Calculated properties

Task: estimate the r²SCAN+rVV10 result for a shorted FeCAP made of (001)-oriented Pca21 Hf0.5Zr0.5O2 and Mo(110) electrodes (8 cation layers, chemically ordered alloy, body-centered cubic Mo strained into lattice match with the film, sharp-interface monodomain model, P relative to Fm-3m fluorite, top-interface H excess of 1/2 per terminating cation, polarized from top to bottom) (remark: not checked against measurements).
Answer: P_⊥ (E = 0, mid-film structure, vs. cubic fluorite) 54.1 μC cm⁻², D-field in the middle of the film 53.8 μC cm⁻², out-of-plane strain at the film center relative to bulk with the same in-plane lattice parameters 0.0 % and average out-of-plane polar cation–anion displacement in the bulk 0.29 Å